CsO8PrW2 in C2/c was studied in r2SCAN, where its ΔHf equals -2.73 eV per atom.

DyLiTe2 in P-3m1 was studied in r2SCAN+rVV10, where its cell volume per atom equals 28.1 A^3/atom.

Within r2SCAN, Co4MnMo in F-43m is found to have a m(Mo) of -0.72 Bohr magnetons, a m(Mn) of 3.53 Bohr magnetons and a m(Co) of 1.79 Bohr magnetons.

Within r2SCAN, BaCa5Zn4 in P4/mmm is found to have a perceptual lightness L* of 82, a CIELAB red-green coordinate a* of -4, a b* value of 4 and a C* (CIELAB color) of 5.

Within r2SCAN+rVV10, K3CrS3 in C2/m is found to have a net spin moment of 0.00 Bohr magnetons per atom.

Co6F11O in Cm was studied in r2SCAN+U shifted to the HSE06 gap, where its long-wavelength refractive index equals 1.68, its ε∞ equals 2.81, its index of refraction at 589 nm equals 1.74, its Δn (long-wavelength limit) equals 0.243, its birefringence at 589 nm equals 0.355 and its Vd equals 9.2.

Within r2SCAN+U+rVV10, Cl6KRbV in C2 is found to have an electron DOS effective mass of 4.7 m0, an electron effective density of states (Nc) at 300 K of 2.5e+20 per cm³, a separation between the lowest conduction band and the next one of the same spin of 0.01 eV, a separation between Ec↑ and Ec↓ of 0.81 eV, a hole eff. mass of 5.4 m0 and a density of states effective mass of holes of 3.0 m0.

Al8Cu4Zr in I4/mmm was studied in r2SCAN, where its modulus of elasticity in shear equals 69.5 GPa, its Young's modulus E equals 176 GPa, its lateral contraction ratio ν equals 0.27, its mass per unit volume equals 4.96 g/cm^3, its bulk modulus B equals 125 GPa and its universal anisotropy equals 0.16.

Within r2SCAN, Au4BiSr in F-43m is found to have an unscreened Drude plasma frequency ħω_p of 3.80 eV, a lowest plasmon frequency of 9.54 eV, an interband absorption onset energy of 0.31 eV, an absorptance averaged over the solar spectrum in the opaque limit of 45 %, a visible light transmittance of a 10 nm film of 18 % and an average interband contribution to Im(ε) in the 800–2500 nm range of 21.

NiO6Sr4 in R-3c was studied in r2SCAN+SOC, where its valence-band spin splitting equals 0.00 meV, its coefficient α of the SOC-induced valence-band spin splitting equals 0.00 eV Å, its magnitude of the conduction-band spin splitting equals 0.00 meV and its SOC-induced spin-splitting parameter α (conduction band) equals 0.00 eV Å.

Within r2SCAN+rVV10 shifted to the HSE06 gap, C15H11Cl2NOS in P-1 is found to have an E_onset (direct absorption, α = 1/μm) of 4.43 eV, a calculated offset of the absorption onset above the band gap of 0.04 eV, an E_onset (direct absorption, α = 10/μm) of 4.63 eV, a direct optical absorption coefficient α at λ = 589 nm of 0.00 per μm and a η_max of an ideal 0.5 μm thick solar cell (direct transitions only) of 0.0 %.

AlLaNi2 in Pmma was studied in r2SCAN, where its ρλ product along the least favorable axis equals 19.9 ×10⁻¹⁶ Ω m².

Within r2SCAN, BaGe2Sr in Pmc21 is found to have an unscreened Drude plasma frequency ħω_p of 1.85 eV, a smallest principal Drude plasma energy ħω_p of 1.37 eV, a lowest plasmon frequency of 11.12 eV, an absorptance averaged over the solar spectrum in the opaque limit of 60 %, a visible light transmittance of a 10 nm film of 29 % and a width of the hyperbolic region of 0.00 eV.

MgPdAgZn in F-43m was studied in r2SCAN, where its absorption cross section per unit volume of a small sphere in water from 400 to 700 nm equals 42 μm²/μm³ and its absorption cross section per unit volume of a small sphere in water from 700 to 1350 nm equals 0.60 μm²/μm³.

C20H28N6O6S2 in P-1 was studied in r2SCAN+rVV10, where its electron DOS effective mass equals 11 m0, its electron effective density of states (Nc) at 300 K equals 8.5e+20 per cm³, its energy separation to the next conduction band equals 0.54 eV, its hole eff. mass equals 11 m0, its density of states effective mass of holes equals 7.4 m0 and its Nv at 300 K equals 5e+20 per cm³.

Within r2SCAN, double perovskite Ca2IrMgO6 is found to have a mean combined spin moment of each Ir atom and the polarization it induces of 2.82 Bohr magnetons.

Within r2SCAN, Pd3Sc2Sr in P4/mmm is found to have a reflectance (λ = 450 nm) of 37 %, a reflectance (λ = 550 nm) of 49 %, a reflectance (λ = 633 nm) of 59 % and a reflectance (λ = 650 nm) of 61 %.

InLa2Mg2 in C2/m was studied in r2SCAN (remark: metallic, and in good metals electrons carry most of the heat), where its K/μ equals 1.61, its speed of sound (longitudinal) equals 3.57 km s⁻¹, its shear-wave speed cs equals 2.09 km s⁻¹, its average elastic wave velocity vm equals 2.31 km s⁻¹, its ΘD equals 225 K and its κL,min equals 0.46 W/(m·K).

Within r2SCAN, Rb4OsO4 in C2/m is found to have a cell volume per atom of 21.5 A^3/atom.

LaAlO3 in P-1 was studied in r2SCAN, where its average QTAIM charge of La equals 2.19 e, its average QTAIM charge of Al equals 2.56 e and its average QTAIM charge of O equals -1.58 e.

Ga2NiS4 in C2 was studied in r2SCAN, where its electron DOS effective mass equals 5.7 m0, its electron effective density of states (Nc) at 300 K equals 3.4e+20 per cm³, its separation between the lowest conduction band and the next one of the same spin equals 0.01 eV, its hole eff. mass equals 0.74 m0, its density of states effective mass of holes equals 1.2 m0 and its Nv at 300 K equals 3.3e+19 per cm³.

Ca2Ge2O10TiZr in P-1 was studied in r2SCAN, where its conduction-band effective mass equals 4.70 m0.

Within r2SCAN+U+rVV10, Cl7Li2Mn2 in C2/m is found to have a main component Vzz of the EFG tensor at Li of 0.107 ×10²¹ V/m², an EFG asymmetry (Li) of 0.91, a magnitude of the Li quadrupole coupling constant of 0.104 MHz, a highest nuclear quadrupole resonance frequency of lithium of 0.059 MHz, a main component Vzz of the EFG tensor at Mn of -3.35 ×10²¹ V/m² and an EFG asymmetry (Mn) of 0.83.

Within r2SCAN, AlCo2Pt2Ti2Zn in P-4m2 is found to have an electron occupation of the 3d subshell per titanium atom of 3.0, an occupied Ti 3d band centre relative to EF of -2.65 eV, an electron occupation of the 3d subshell per cobalt atom of 7.8, an occupied Co 3d band centre relative to EF of -2.43 eV, an electron occupation of the 5d subshell per platinum atom of 8.9 and an occupied Pt 5d band centre relative to EF of -4.57 eV.

Within r2SCAN+rVV10, C8H16MnN8O6 in P21/c is found to have a calculated Eg^dir of 2.26 eV.

AlCa3GaSi2 in Imm2 was studied in r2SCAN, where its elastic stiffness constant C11 equals 143 GPa, its elastic stiffness constant C12 equals 19.5 GPa, its elastic stiffness constant C13 equals 27.7 GPa, its elastic stiffness constant C22 equals 88.4 GPa, its elastic stiffness constant C23 equals 24.8 GPa and its elastic stiffness constant C33 equals 122 GPa.

Within r2SCAN, InMg2Ru in Imm2 is found to have an absorption cross section per unit volume of a small sphere in water from 400 to 700 nm of 9.6 μm²/μm³ and an absorption cross section per unit volume of a small sphere in water from 700 to 1350 nm of 3.5 μm²/μm³.

Within r2SCAN, Ba2OP2Zn2 in C2/m is found to have a hole mass 19° off the ab-plane normal of 0.62 m0, a hole effective mass along b of 0.75 m0 and a mh* (19° from a) of 1.4 m0.

Within r2SCAN, the 155Gd nuclear gamma resonance (NGR) spectrum of CoFeGd2Si2 in P-4m2 is found to have a Gd Mössbauer isomer shift with respect to a source in SmPd3 of 0.36 mm/s, a Gd quadrupole coupling constant of -1.33 mm/s, a main component Vzz of the EFG tensor at Gd of -3.03 ×10²¹ V/m² and an EFG asymmetry (Gd) of 0.71.

HfCo6Ge6 in P6/mmm was studied in r2SCAN, where its reflectance (λ = 450 nm) equals 47 %, its reflectance (λ = 550 nm) equals 46 %, its reflectance (λ = 633 nm) equals 45 % and its reflectance (λ = 650 nm) equals 45 %.

Within r2SCAN, O4PtRh in P2/m is found to have a real dielectric function ε1(633 nm) of 6.8 and an imaginary part of the dielectric constant at a wavelength of 633 nm of 5.1.

BrFeO3Sr2 in P4/nmm was studied in r2SCAN+U+rVV10 shifted to the HSE06 gap, where its RI at 589 nm (polarization ⊥ c) equals 2.03 and its real part of the refractive index for E ∥ c at 589 nm equals 2.00.